Simulation summary

When an extra C atom in amorphous Ru70Ta30 (in one cell, at the highest saddle of the easiest endless path, with nearby atoms Ru 1.97, Ru 2.05, Ru 2.08, Ta 2.13, Ru 2.15, Ru 2.36 Å away, without zero-point energy) is calculated with RPBE on rescaled r²SCAN geometries (remark: not checked against measurements; for H in metallic glasses such barriers are mostly above the measured ones; a learned potential made the glass), the E$_P$ per atom, from diamond is 1.08 eV and the diffusion activation energy is 1.00 eV.

When an additional F atom in a-Ta$_{50}$N$_{32}$O$_{18}$ (averaged over cells, excluding ZPE) is calculated with RPBE on rescaled r²SCAN geometries (remark: not checked against measurements; a cell of the glass isn't fully settled; the settled glass's own saddles weren't calculated, which makes the barrier unsure; for H in metallic glasses such barriers are mostly above the measured ones; a learned potential made the glass), the per-atom activation energy of the permeation coefficient with F$_2$ gas as the reference state is -0.85 eV.

We ran PBEsol on rescaled r²SCAN geometries on an additional S atom in a-Ti$_{37}$Al$_{27}$C$_{36}$ (averaged over cells, excluding ZPE) (remark: not checked against measurements; a cell of the glass isn't fully settled; the settled glass's own saddles weren't calculated, which makes the barrier unsure; for H in metallic glasses such barriers are mostly above the measured ones; a learned potential made the glass) and found that its overall activation barrier per atom for permeation from triplet S$_2$ in the gas phase is -0.33 eV.

When an extra He atom in amorphous Ta4N5 (in one cell, at the highest saddle of the easiest endless path, with nearby atoms N 1.95, N 1.96, Ta 2.15, N 2.19, N 2.23, Ta 2.28, Ta 2.63, Ta 2.71 Å away, without zero-point energy) is calculated with PBEsol on rescaled r²SCAN geometries (remark: not checked against measurements; a cell of the glass isn't fully settled; the settled glass's own saddles weren't calculated, which makes the barrier unsure; for H in metallic glasses such barriers are mostly above the measured ones; a learned potential made the glass), the apparent activation energy of He permeation per atom, gas-phase reference is 2.92 eV and the diffusion activation energy is 2.10 eV.

We ran RPBE on rescaled r²SCAN geometries on an additional N atom in a-W$_{64}$B$_{20}$N$_{16}$ (one amorphous cell, bottleneck saddle of the minimum-barrier percolation path, B 1.41 Å, W 2.02 Å, W 2.06 Å nearby, zero-point energy excluded) (remark: not checked against measurements; exchange with the host's own atoms wasn't searched, and may be easier; for H in metallic glasses such barriers are mostly above the measured ones; a learned potential made the glass) and found that its per-atom activation energy of the permeation coefficient with N$_2$ gas as the reference state is 1.57 eV.